Calculated properties

amorphous InGaZnO4 (cooled at 3 K/ps), In atom (neighbours O at 2.06, 2.11, 2.21, 2.30, 2.33 and 2.34 Å; nearest metal Ga at 3.10 Å; 2.89 Å from the defect) at interstitial H (charge 0; as H on metal; nearest metals Zn at 1.7 Å, Ga at 2.1 Å, Ga at 2.6 Å, In at 2.9 Å and In at 3.3 Å); DFT-r2SCAN (remark: a learned potential made the glass; the structure isn't a minimum in HSE06; this form is never the stable one in HSE06); s-orbital spin population in the atom's PAW sphere -0.002 electrons; p-orbital spin population in the atom's PAW sphere -0.002 electrons; atomic d spin population ρd within the PAW radius -0.001 electrons